Ca₆Mg₅Zn (Cmmm) | r²SCAN | Zn 3d PDOS per atom integrated over occupied states: 10 | centre of gravity of the occupied Zn 3d states with respect to the Fermi energy: -7.02 eV
Na₂Cu(OH)₄ (Pna2₁) | r²SCAN + spin-orbit coupling | μ₀M_spin: 0.12 T
KTl₂CeBr₆ (P2₁/c) | r²SCAN+U | mean Bader basin volume V_Bader of K: 22.2 Å³ | mean Bader basin volume V_Bader of Tl: 34.3 Å³ | mean Bader basin volume V_Bader of Ce: 21.0 Å³ | mean Bader basin volume V_Bader of Br: 43.1 Å³
Cs₂Li₂NpSe₄ (C2/m) | r²SCAN+rVV10 | distance to the convex hull: 0.0 meV atom⁻¹ | cohesive energy per atom: 3.88 eV per atom | density: 5.31 g/cc | formation energy E_f calculated with spin–orbit coupling (SOC): -1.591 eV per atom